Simulation summary

With r2SCAN+D3(BJ), we obtain for ZrHf2SeTe5 in No. 156 a lattice parameter along the a axis of 3.936 Å and a c lattice constant of 20.04 Å.
With DFT (r2SCAN), we obtain for AgK2Cs3Sb2 in No. 166 a computed Eg of 1.5 eV.
Calculations on CaF2-type UN2 with DFT (PBEsol) yield an aggregate compressional wave velocity VP of 5.830 km s⁻¹, an isotropic aggregate VS of 2.974 km s⁻¹ and an elastic Debye temperature θD of 434.7 K.
With mBEEF, we obtain for a neutral Al monovacancy (site 4 of 4) in Al5GaSc2N8 in No. 8 (64-atom supercell) a total spin moment per cell of 2.999 μ_B and a maximum local spin moment of 0.558 μ_B.
Calculations on Cs2PbBr4 in C2/m with DFT (PBEsol) (remark: doubtful) yield an electron band mass of 0.63 m₀.
With DD-r2SCANH+SOC, we obtain for a Br substitutional on F in ZnPdF4 in No. 82 (1 out of 16) a computed largest gap near EF of 6.194 eV and a computed E_LUMO − E_HOMO of 6.194 eV.
With DFT (r2SCAN), we obtain for the (100) face of Zn4MgS4Se in No. 44 (thickness t = 7.7 Å) a surface energy σ of 0.5 J m⁻².
Calculations on Al2MoTa2W3 in No. 6 with PET-OMAD-S (machine-learned potential) yield an arithmetic mean of the Voigt and Reuss shear moduli of 106.4 GPa, a VRH-averaged elastic modulus E of 274.2 GPa, a highest Gamma-point phonon wavenumber of the calculated cell of 332.6 cm-1, an energy of mixing ΔE_mix (reference states: W3Mo3Al2 and W3Ta3Al2, both in space group Pmm2) of -13.10 meV/atom, a Poisson's ratio from the Hill-averaged bulk and shear moduli of 0.288 and an aggregate compressional wave velocity VP of 5.046 km s⁻¹.
Calculations on Li3VS3Se in R3m with DFT (LDA) yield an electron band mass of 1.86 m₀.
Calculations on the (100) face of ordered BaSe0.5Te0.5 in No. 59 (thickness t = 11.9 Å) with hybrid DFT (HSE06) yield a valence band maximum below the vacuum level of 4.3 eV.
With MEAM (force field), we obtain for CoFe7 in No. 139 a mean atomic volume of 12 Å³ per atom.
Calculations on the (110) face of Mg3CaSr2 in No. 123 (thickness t = 11.5 Å) with DFT (r2SCAN) yield a work function φ of 2.9 eV.
With HLE16, we obtain for ZnCuF5 in No. 15 (remark: not the ground state) a maximum local spin moment of 0.895 μ_B.
With HISS, we obtain for a neutral Au-on-In antisite (next to 3 Ag, 5 Au and 2 In) in In3Ag2Au3 in No. 12 (24-atom supercell) a D(E) averaged from about 0.4 eV below to about 0.4 eV above EF of 0.265 states/eV per atom.
Calculations on the (001) face of Ni4CaGe6 in No. 121 (thickness t = 8.7 Å) with SevenNet-l3i5 (machine-learned potential) yield a surface energy σ of 0.5 J m⁻².
With SOGGA11-X, we obtain for Ta substituting for Cr in CrAuSe4 in P2/m (1 in 4) a computed E_LUMO − E_HOMO of 0.000 eV, a total spin moment per cell of 3 μ_B and a maximum local spin moment of 3.169 μ_B.